Calculated properties

Within rev-vdW-DF2, the C in-diffusion saddle point for the mixed Ni–Si termination of NiSi(010) (b < a < c, C at 1.7 atoms/nm², between the surface minimum and the lowest minimum down to 2.15 Å) (remark: the saddle leads to a state with a displaced host atom) is found to have a smaller of the two carbon normal-mode frequencies transverse to the reaction path with the host immobilized of 389 1/cm and a larger of the two carbon normal-mode frequencies transverse to the reaction path with the host immobilized of 693 1/cm.
An ordered monolayer of the phosphonic acid C12H24F3O3P (R-PO(OH)2 → RPO3H* + ½ H2, R = 12,12,12-trifluorododecyl) on Ta(110) (clean surface) (areal density 3.72 nm⁻², 2-molecule supercell) was studied in BEEF-vdW on rev-vdW-DF2 geometries (remark: this kind of calculation missed its lab check; such changes were mostly too negative), where its work function shift ΔΦ on coating equals -0.82 eV.
HfO2 (polar orthorhombic, No. 29) doped with Ba and W on 3.12% and 3.12% of the cation sites respectively (zero pressure, one Hf30BaWO64 SQS) was studied in HSE06 (remark: not checked against measurements), where its direction-averaged optical permittivity equals 4.46.
Within DD-PBE0 + transition-state theory with r2SCAN prefactors, V_O defect in amorphous In-Ga-Zn oxide, In/Ga/Zn = 4/1/1 (averaged over sites) (remark: a learned potential made the glass; not checked against measurements; only 8 of 28 sites gave a value; in r2SCAN it would probably ionise first at most sites; a larger cell would probably lower r2SCAN's barrier at most sites) is found to have a log10(rate/s⁻¹) at T = 100 °C, vacancy migration by the lowest-barrier single hop, charge 0 of -5.5, a log10(rate/s⁻¹) at T = 250 °C, vacancy migration by the lowest-barrier single hop, charge 0 of 0.0 and a log10(rate/s⁻¹) at T = 400 °C, vacancy migration by the lowest-barrier single hop, charge 0 of 3.0.
A Zn substitutional on Ti (Zn_Ti) in rutile (TiO2) (spin state with total moment 1 μB for defect charge -1 and 0 μB for defect charge -2) was studied in HSE06 (remark: one charge is never the lowest (negative U); depends on the cell's size; the host itself traps this carrier about as well), where its charge-state transition level (−/2−) referenced to the VBM equals 0.32 eV and its charge-state transition level (−/2−) under the CBM equals 3.10 eV.
Within r2SCAN on HSE06 geometries, a Ta substitutional on Ga (Ta_Ga) in monoclinic Ga2O3 (charge +1, spin 1/2, on the Ga site with 6 O at a mean 2.00 Å, about Cs symmetry, nucleus: O with 4 Ga at 1.87 to 2.09 Å, 3.66 Å from the atom with the most spin, mean of 2 alike) (remark: sensitive to the k-mesh; in a test radical the isotropic part was over 25% off the all-electron value) is found to have an isotropic hyperfine interaction with the oxygen-17 nucleus of -10.7 MHz and an anisotropic part b of the ¹⁷O hyperfine interaction (A∥ = a_iso + 2b) of -0.67 MHz.
Within r2SCAN+rVV10, an isolated Ag adatom on hydroxylated α-Al2O3(0001) with 15.3 bridging OH per nm² is found to have a shortest adatom–H bond length at the saddle point of the hop with the lowest activation energy of 2.48 Å, an adatom height at the transition state of the easiest hop, relative to the clean surface's outermost atom of 1.39 Å, a Bader partial charge at the lowest-barrier hop's transition state of 0.00 e and an adatom spin moment magnitude (Hirshfeld) at the lowest-barrier hopping saddle point of 0.81 μ_B.
Within LAK on r2SCAN geometries, an O atom (bonded to 4 In; 3.92 Å from the defect) at an O vacancy holding two H (charge +2; as one H on metal and a hydroxyl; the missing O was bonded to 3 In; nearest metals In at 2.0 Å, In at 2.3 Å, In at 2.7 Å, Zn at 2.8 Å and In at 3.5 Å) in amorphous In-Zn oxide (In:Zn = 5:1) (remark: such values missed their lab check; a learned potential made the glass) is found to have an electric quadrupole coupling constant C_Q of the O-17 nucleus of 1.34 MHz.
Within transition-state theory on r2SCAN+rVV10, one HF molecule in a-SiOₓ (x = 1.5, Si44O66 model) (at one cell's bottleneck, in a ring of 8 Si and 7 O atoms, centred 1.81 Å from the nearest atom of the undisturbed glass, closest contact H to O 1.68 Å) (remark: not checked against measurements; the glass is a bond-switching model; may hold only below about 10^2 Pa; uncertain by an order of magnitude or more; a real film may be far more permeable) is found to have a log₁₀ gas permeability in mol·m/(m²·s·Pa), that cell, dilute limit, 25 °C of -23.1.
Within detailed balance with unit sticking on rev-vdW-DF2, SiI3N(CH3)2 on the mixed silicon/titanium-terminated Ti5Si3 (0001) surface (remark: this method missed its lab check on binding energies; the program warned about an electronic state) is found to have a desorption rate constant at 200 °C, log10(k/s⁻¹) of -1.1, a desorption rate constant at 300 °C, log10(k/s⁻¹) of 2.4 and a desorption rate constant at 400 °C, log10(k/s⁻¹) of 4.9.
TiN (Fm-3m) (in shear on (111) along [1-10], other stresses relaxed) was studied in r2SCAN (remark: past the first instability in r2SCAN), where its lowest phonon frequency at 21% shear strain (small-supercell wavevectors, translational modes excluded, negative if imaginary) equals -3.27 THz.
A Ga atom (bonded to 4 O at 1.82 to 1.85 Å) in amorphous Ga-Zn oxide (Ga:Zn = 1:1) (defect-free, quenched sample 8) was studied in r2SCAN with semicore states (remark: such values missed their lab check; a learned potential made the glass; the sign means little, as η is near 1), where its ⁷¹Ga QCC (C_Q) equals -13.5 MHz.
gaseous MoCl(OEt) (name: chloro(ethoxo)molybdenum) was studied in binary-encounter-Bethe (BEB) theory on G0W0 levels//ωB97X-D3(BJ) (remark: not checked against measurements), where its ⟨σ_ion v⟩ for Maxwellian electrons at kT_e = 2 eV equals 7.1e-16 m³/s, its ⟨σ_ion v⟩ for Maxwellian electrons at kT_e = 3 eV equals 4.8e-15 m³/s, its ⟨σ_ion v⟩ for Maxwellian electrons at kT_e = 5 eV equals 2.7e-14 m³/s and its ⟨σ_ion v⟩ for Maxwellian electrons at kT_e = 10 eV equals 1.3e-13 m³/s.
Within rev-vdW-DF2, an ordered monolayer of the amine C6H7N (R-NH2 → RNH2*, R = phenyl) on Au(111) (clean surface) (areal density 3.92 nm⁻², 2-molecule supercell) (remark: without the herringbone reconstruction; not every molecule is bonded to the surface) is found to have an average number of bonds to the surface of 0.5 per molecule and a distance from the adsorbed molecule's N to the surface Au it is bonded to of 2.44 Å.
Within r2SCAN+rVV10, an individual Al adatom at the Zn(0001) B-step with triangular microfacets (remark: the adatom is metastable, as it's lower once it enters or rearranges the surface) is found to have an E_step − E_terrace (adatom at the lower step edge) of -0.586 eV.
Within LAK on r2SCAN geometries, an In atom (bonded to 5 O at 2.04 to 2.28 Å) in In-Ga-O in the amorphous phase (In:Ga at. ratio 1:5) (melt-quench model no. 3, without defects) (remark: such values missed their lab check, which had only other elements; a learned potential made the glass; the sign means little, as η is near 1) is found to have an indium-115 quadrupolar coupling C_Q of -268 MHz.